monoclinic SnSiO4 (P2_1/c) by DFT-PBEsol => mean electronic relative permittivity 4.067, long-wavelength refractive index (mean over directions) 2.017
trigonal SnSiC2 (P3m1) by DFT-PBEsol => mean electronic relative permittivity 8.462
orthorhombic AlGaNP (Pmc2_1) by DFT-PBEsol (remark: doubtful) => mean electronic relative permittivity 8.427, long-wavelength refractive index (mean over directions) 2.903
Ga2AlN3 (Cm) by r²SCAN+D3(BJ) => mean electronic relative permittivity 4.933, long-wavelength refractive index (mean over directions) 2.221